compound & system & method & remark & result \\
\hline
HF-induced splitting of Si(CH$_{3}$)(NH$_{2}$)$_{2}$-NHSiH$_{3}$ (SiCN model cluster) at its Si–N bond with H$_{3}$O⁺ as co-reactant under aqueous conditions & reactants plus 3 explicit H2O, preformed etchant complex conc. 1 M, associative mechanism & r2SCAN-D4/SMD//B3LYP-D4 & this method missed its lab check; probably overstates the barrier, as another protonated group would leave first; another path, with a much lower barrier, may be taken instead; ωB97M-V's Si-N barriers are far below those from measured etch rates & Δ‡G at 25 °C (greatest increase from the reactants or any preceding local minimum) 40.8 kJ/mol; common logarithm of the transition-state theory (TST) rate per bond per second with 1 molar pre-associated etchant at 25 °C 5.6 \\
the aqueous oxidation of the Ge-Sn bond of GeH2(OH)-SnH3 (a cluster model of GeSn) by HO2⁻ & 3 further explicit waters, etchant at 1 mol/L, one-step oxidation & ωB97M-V/SMD//B3LYP-D4 & this method missed its lab check & Δ‡G at 25 °C (greatest increase from the reactants or any preceding local minimum) 68.2 kJ/mol; common logarithm of the transition-state theory (TST) rate per bond per second in 1 molar etchant at 25 °C 0.8; log10 of the bimolecular Eyring rate constant per bond (L mol⁻¹ s⁻¹, 25 °C, dilute limit) 0.8 \\
Ge–H cleavage of Ge(GeH$_{3}$)$_{2}$F-H by HF$_{2}$⁻ (germanium cluster model, aqueous) & 3 additional explicit water molecules, 1 M etchant, direct pathway without an adduct, not the lowest path found & r2SCAN-D4/SMD//B3LYP-D4 & this method missed its lab check; ωB97M-V's barriers for Ge and SiGe are far above those from measured etch rates & Δ‡G at 25 °C (greatest increase from the reactants or any preceding local minimum) 106.7 kJ/mol \\
Si nitride Si-N scission by HF (Si(NH$_{2}$)(OH)$_{2}$-N(SiH$_{3}$)$_{2}$ cluster, aqueous phase) & 3 additional explicit H₂O, etchant at 1 mol L⁻¹, associative reaction path & ωB97M-V/SMD//B3LYP-D4 & this method missed its lab check; probably overstates the barrier, as another protonated group would leave first; a lower path may exist; ωB97M-V's Si-N barriers are far below those from measured etch rates & Δ‡G at 25 °C (greatest increase from the reactants or any preceding local minimum) 76.0 kJ/mol; common logarithm of the transition-state theory (TST) rate per bond per second in 1 molar etchant at 25 °C -0.5; log10 of the bimolecular Eyring rate constant per bond (L mol⁻¹ s⁻¹, 25 °C, dilute limit) 5.1 \\
aqueous-phase scission of the gallium–phosphorus bond in Ga(OH)$_{2}$(H$_{2}$O)-PH$_{2}$ (a molecular model for GaP) by HF & 6 additional explicit water molecules, 1 M etchant, alternative to the lowest pathway found, incoming group binds to the metal first & LC-ωPBE-D3(BJ)/SMD//B3LYP-D4 & this method missed its lab check; the metal has fewer neighbors than in many solids, so may react far more easily than its film; the metal may hold too few waters; ωB97M-V's barriers on metals are below measured ones & Δ‡G at 25 °C (greatest increase from the reactants or any preceding local minimum) 58.0 kJ/mol \\
wet-etch step in which aqueous HF and H$_{3}$O⁺ together break the Si-O bond of SiH$_{3}$-OSiH$_{3}$ (a cluster representing HSQ) & microsolvated by 3 additional H2O, c(preassociated etchant) = 1 mol/L, competing associative path, not the lowest path found & ωB97M-V/SMD//B3LYP-D4 & this method missed its lab check; rough, as a constrained structure stands in for a saddle & Δ‡G at 25 °C (greatest increase from the reactants or any preceding local minimum) 61.1 kJ/mol \\
aqueous oxidation of the Si-H bond of Si(OSiH3)3-H (a cluster model of silicon's native oxide) by H2O2 with HCl & 3 additional explicit water molecules, 1 M preassociated etchant, stepwise oxidation & PBE0-D3(BJ)/SMD//B3LYP-D4 & this method missed its lab check & Δ‡G at 25 °C (greatest increase from the reactants or any preceding local minimum) 111.7 kJ/mol; common logarithm of the transition-state theory (TST) rate per bond per second with 1 molar pre-associated etchant at 25 °C -6.8 \\
Si–O bond cleavage in Si(OH)$_{3}$-OSiH$_{3}$ (SiO$_{2}$ cluster model) by two HF molecules in aqueous solution & reactants plus 3 explicit H2O, preformed etchant complex conc. 1 M, associative mechanism & PBE0-D3(BJ)/SMD//B3LYP-D4 & this method missed its lab check & Δ‡G at 25 °C (greatest increase from the reactants or any preceding local minimum) 60.8 kJ/mol; common logarithm of the transition-state theory (TST) rate per bond per second with 1 molar pre-associated etchant at 25 °C 2.1 \\
aqueous H$_{2}$O$_{2}$ oxidation of the Ge–H bond in the SiGe model cluster Ge(SiH$_{3}$)$_{2}$(OH)–H & concerted oxidation with 3 additional explicit waters, etchant concentration 1 mol L⁻¹ & ωB97M-V/SMD//B3LYP-D4 & this method missed its lab check; B3LYP-D4 and ωB97M-V disagree, so the saddle may be misplaced; probably too high, as this functional overestimates saddles with a long O-O bond; ωB97M-V's barriers for Ge and SiGe are far above those from measured etch rates & Δ‡G at 25 °C (greatest increase from the reactants or any preceding local minimum) 154.0 kJ/mol; common logarithm of the transition-state theory (TST) rate per bond per second in 1 molar etchant at 25 °C -14.2; log10 of the bimolecular Eyring rate constant per bond (L mol⁻¹ s⁻¹, 25 °C, dilute limit) -14.2 \\
Si–Br cleavage of SiH$_{3}$-Br by F⁻ (in water) & 3 additional explicit H₂O, etchant at 1 mol L⁻¹, associative reaction path & LC-ωPBE-D3(BJ)/SMD//B3LYP-D4 & this method missed its lab check; rough, as its top isn't a saddle & Δ‡G at 25 °C (greatest increase from the reactants or any preceding local minimum) 30.8 kJ/mol; common logarithm of the transition-state theory (TST) rate per bond per second in 1 molar etchant at 25 °C 7.4 \\
aqueous-phase reaction of HF$_{2}$⁻ with Si(SiH$_{3}$)(OH)F-SiH$_{3}$ (Si cluster model) that breaks the Si-Si bond & 3 additional explicit H₂O, etchant at 1 mol L⁻¹, associative reaction path & DLPNO-CCSD(T)/CBS//B3LYP-D4 plus ωB97M-V/SMD solvation & this method missed its lab check & Δ‡G at 25 °C (greatest increase from the reactants or any preceding local minimum) 61.9 kJ/mol; common logarithm of the transition-state theory (TST) rate per bond per second in 1 molar etchant at 25 °C 1.9 \\
F⁻-induced Si–O bond scission in the SiO$_{2}$ model cluster SiF$_{3}$-OSi(OH)$_{3}$ in water & 3 additional explicit H₂O, etchant at 1 mol L⁻¹, associative reaction path & ωB97M-V/SMD//B3LYP-D4 & this method missed its lab check & Δ‡G at 25 °C (greatest increase from the reactants or any preceding local minimum) 42.2 kJ/mol; common logarithm of the transition-state theory (TST) rate per bond per second in 1 molar etchant at 25 °C 5.4 \\